DFT results

vdW-DF-cx gives Cd5ZnS3Se3 in R3 a calculated width of the largest electronic gap close to E_F of 0.830 eV and a calculated energy separation between the highest filled and lowest empty states of 0.830 eV.
HSE06 gives TaNb₂Mo₁₃ in #123 (remark: doubtful) a density of states N(E) averaged over approximately E_F ± 0.4 eV of 0.357 states/eV per atom.
WC gives BaTlSb in P63mc a calculated minimum direct band gap of 1.036 eV.
r2SCAN predicts that Zr₁₀Ga₂Cd₃In in #42 has a calculated band gap E_g of 0.0 eV.
optPBE-vdW predicts that the (110) surface of BaCa3Ge2 in Pmc21 (8.6 Å film) (remark: doubtful: the gap is so narrow that the bands may be crossed or inverted) has a calculated minimum direct band gap of 0.092 eV.
r2SCAN predicts that Cd substituting for In in InBiTe2 in R3m (1 in 7) has a unit cell dimension a of 4.442 Å, a cell length c of 24.35 Å, an average of the 6 shortest interatomic distances from the doping site of 3.325 Å and a volume change per atom of -2.711 %.
r2SCAN+rVV10 gives La₃Ir₇Rh₂ in #166 an enthalpy of formation of -0.6 eV/atom.
MGGAC predicts that the (100) surface of Sc2Pd3Au4 in C2/m (8.6 Å film) has a density of states N(E) averaged over approximately E_F ± 0.2 eV of 0.556 states/eV per atom.
PBEsol predicts that Ca₃LaRh₄Sn₈ in #8 has a cell volume per atom of 22 Å³ per atom.
LDA gives the (10-10) surface plane of Zr₃Co₂Cu₃ in #189 (11.3 Å film) (remark: doubtful: it includes the strain energy of another functional's geometry) a specific surface energy of 2.4 J/m².
r2SCAN gives a neutral missing Al atom (site 5 of 6) in Al₆PAs₃Sb₂ in #156 (48-atom cell) (remark: doubtful) a calculated width of the largest electronic gap close to E_F of 0.649 eV.
LDA predicts that Rb₂IrClBr₅ in #107 (remark: doubtful: the smearing may have much effect on the result) has a max. atomic spin moment m_s of 0.000 Bohr magnetons.
r2SCAN gives a neutral Se vacancy (site 2 of 2) in Cd2SSe in P-1 (36-atom cell, from the pure elements) an energy of formation of 2.3 eV.
LDA predicts that NaLiTiF₆ in #149 (remark: doubtful) has a hole effective mass m_h* harmonically averaged over directions of 2.125 mₑ.
HSE06 gives the (001) surface of MgY2Te4 in C2/m (13.1 Å film) a mean nearest-neighbor separation of 2.890 Å, a separation of the film's two opposite outermost atomic planes of 12.52 Å and a minimum distance between any two atoms of 2.762 Å.
HSE06 predicts that CaYZn₄ in #71 has a density of states N(E) averaged over approximately E_F ± 0.2 eV of 0.443 states/eV per atom.
r2SCAN gives Sc₄InAl₃N₈ in #160 an enthalpy of formation of -1.5 eV/atom.
HSE06 gives a (100) film of ZrPd2Al5 (about 10 Å thick (on the ordered crystal's own axes)) a work function φ of 4.5 eV.
r2SCAN gives Mn₄NiAuN₂ in #187 a density of states N(E) averaged over approximately E_F ± 0.2 eV of 0.534 states/eV per atom, a spin polarization near the Fermi level of -14.68 % and a max. atomic spin moment m_s of 3.060 Bohr magnetons.
r2SCAN+D3(BJ) gives a neutral S-on-W antisite in Ta2WMoS8 in P3m1 (48-atom cell) a density of states N(E) averaged over approximately E_F ± 0.4 eV of 0.399 states/eV per atom.
r2SCAN+SOC gives a Ga dopant on a Ge site in Mg₄Ir₂GeSi in #187 (1 in 4) a substitution energy of 0.1 eV.
SevenNet-l3i5 (machine-learned potential) gives ZrTiAg in P4/nmm (remark: without LO-TO splitting) an ω_max(Γ) of 218 cm-1.
HSE06 predicts that a neutral Ru vacancy in Mn2RuZnN in P4/mmm (40-atom cell) has a density of states N(E) averaged over approximately E_F ± 0.4 eV of 0.296 states/eV per atom, a net magnetic moment of the simulation cell (spin only) of 0.000 Bohr magnetons and a max. atomic spin moment m_s of 3.569 Bohr magnetons.
HSE06 predicts that a Ga dopant on a Si site (site 6 of 6) in Si₃C₄ in #44 (8.33% Ga) has a density of states N(E) averaged over approximately E_F ± 0.4 eV of 0.044 states/eV per atom.